With DFT-LDA, we obtain for Y3InN4 [R-3m] a theoretical band-gap energy of 0.81 eV.

Calculations on Pb2CoSe2Te [P3m1] with GGA-PBEsol yield a theoretical band-gap energy of 0.00 eV.

Calculations on ordered ZnGa0.5In1.5O4 [R-3m] (under biaxial strain of -1.2% in the (0001) plane) with HSE06@PBE yield a theoretical band-gap energy of 3.06 eV.

Calculations on YAgTe2 [P-421m] (+2% uniaxial deformation along [110], cell otherwise fixed) with PBE0@PBE yield a theoretical band-gap energy of 2.33 eV.

With HSE06@PBE, we obtain for InAuS3 [Cc] a theoretical band-gap energy of 2.01 eV.

With r²SCAN0, we obtain for ordered Hf0.25Zr0.25Ti0.5O2 [P2] a theoretical band-gap energy of 5.39 eV.

Calculations on GdSc3O6 [Cm] with GGA-PBE yield a theoretical band-gap energy of 3.62 eV.

With PBE0@PBE, we obtain for SiO2 [C2] ([100], [010] shear strain component = +1.2%) a theoretical band-gap energy of 8.31 eV. In experiments on unstrained SiO2 (phase not stated), the band gap is 9.0 eV (300 K).

With HSE06@PBE, we obtain for CdBe2N2 [P-3m1] a theoretical band-gap energy of 2.47 eV.

Calculations on SrBaZr2O6 [P4/mmm] with r²SCAN yield a theoretical band-gap energy of 3.80 eV.

Calculations on IrNiCu4Ga4 [P4mm] with PW91 yield a theoretical band-gap energy of 0.00 eV.

With r²SCAN+D3(BJ), we obtain for ordered In0.5Ga0.5O [R3m] a theoretical band-gap energy of 0.56 eV.

Calculations on HfWS3Se [P3m1] (in the ReWS3Se lattice) with HSE yield a theoretical band-gap energy of 0.00 eV.

With GGA-PBEsol, we obtain for LiTaO3 [Cmcm] a theoretical band-gap energy of 3.70 eV. As measured, LiTaO3 (R3c) has a band gap of 4.7 eV.

Calculations on PbZnSe2 [P63mc] with rVV10 yield a theoretical band-gap energy of 0.56 eV.

Calculations on RbLaTiNbO6 [F-43m] (in the KLaTiNbO6 lattice) with GGA-PBE yield a theoretical band-gap energy of 0.00 eV.

Calculations on MgAl2O4 [Imma] with r²SCAN+D4 yield a theoretical band-gap energy of 5.72 eV.

With HSE, we obtain for Hf3Se4Te2 [C2/m] (pressure: 1.5 GPa) a theoretical band-gap energy of 0.56 eV.

Calculations on HfTa4C5 [C2/m] ([010], [001] shear strain component = +3%) with optB88-vdW yield a theoretical band-gap energy of 0.00 eV.

Calculations on an atomically thin sheet of GeP with GGA-PBEsol yield a theoretical band-gap energy of 1.60 eV.

Calculations on GeSi7 [Pm] with r²SCAN yield a theoretical band-gap energy of 0.52 eV.

Calculations on K2TaNbO6 [P4/mmm] with HSE06@PBE yield a theoretical band-gap energy of 3.41 eV. In experiments on KTa0.5Nb0.5O3 (alloy), the band gap is 3.6 eV.

Calculations on TiIrO4 [Cmmm] (-1% strain applied along the [001] axis) with GGA-PBEsol yield a theoretical band-gap energy of 0.00 eV.

Calculations on In6Te7 [P21/m] (pressure: 6 GPa) with PBEsol0 yield a theoretical band-gap energy of 0.00 eV.

With GGA-PBEsol, we obtain for an atomically thin sheet of SnS2 (biaxially strained in plane by +1.5%) a theoretical band-gap energy of 1.53 eV.

Calculations on Ge3Si8C [Cm] (-3% strain applied along the [100] axis) with GGA-PBEsol yield a theoretical band-gap energy of 0.00 eV.

Calculations on ordered Ga0.5Al0.5N [Pmn21] with r²SCAN yield a theoretical band-gap energy of 3.22 eV.

Calculations on macedonite (PbTiO3) (under biaxial strain of -0.75% in the (100) plane) with GW (G0W0 from PBE) yield a theoretical band-gap energy of 3.44 eV.

With GGA-PBE, we obtain for WSiC2 [P3m1] (+3% shear strain between [1-100] and [0001]) a theoretical band-gap energy of 0.00 eV.

With TPSS, we obtain for Ta2Se8I [I422] a theoretical band-gap energy of 0.00 eV. Experiment gives it a band gap of 0.26 eV (Peierls (CDW) gap 2Δ, below the Peierls transition, resistivity).

With r²SCAN, we obtain for In2AgF3 [P-3m1] a theoretical band-gap energy of 0.63 eV.

Calculations on HfSiO4 [F-43m] (pressure: 1.5 GPa) with B3LYP yield a theoretical band-gap energy of 6.62 eV. As measured, HfSiO4 (amorphous) at ambient pressure has a band gap of 6.0 eV.